First-principles data

Li2InSn (Fm-3m) was studied in r²SCAN, where its formation energy from the elements equals -0.34 eV per atom. Within r²SCAN, BFeNb (P-62m, hexagonal) is found to have a formation energy from the elements of -0.51 eV per atom. As2La3N3O8 (P1, triclinic) was studied in r²SCAN+rVV10, where its formation energy from the elements equals -2.21 eV per atom. Within r²SCAN, CaN8 (Im-3m) is found to have a formation energy from the elements of -0.19 eV per atom.